Computed values

When a surface Zr atom (bonded to 6 O, and to O of the adsorbate; 1.5 Å below the adsorbate-free surface's top heavy atom; one of 2 alike) beside intact adsorbed Hf(OMe)4 on hydroxylated m-ZrO2(-111) slab with 4.5 bridge-bonded OH per nm² of surface (coverage = 0.75/nm2) is calculated with r2SCAN ΔSCF on r2SCAN+rVV10 geometries (remark: its lab check passed, but had no case like this; a bond of the surface opens; less sure for a transition metal in a compound), the core-level Zr 3d5/2 binding-energy shift (relative to the substrate's own line) is 0.00 eV, the initial-state part of the Zr 3d5/2 shift (relative to the substrate's own line) is -0.07 eV and the final-state (screening) part of the Zr 3d5/2 shift (relative to the substrate's own line) is 0.07 eV.